First-principles data

Q: What does RPBE-D3//r2SCAN+rVV10 give for acetic acid on the clean Cu2O(111) surface (coverage 0.81 per nm², intact)?
A: The adsorption energy (negative if bound) is -1.35 eV.